According to r²SCAN, Zn4Mg3Ca2 in C2/m, #12 has a ρ × λ (worst axis) of 16.3 ×10⁻¹⁶ Ω m².
According to r2SCAN+rVV10, NaTl2PaS4 in P2/m has a ΔHf of -1.26 eV/atom.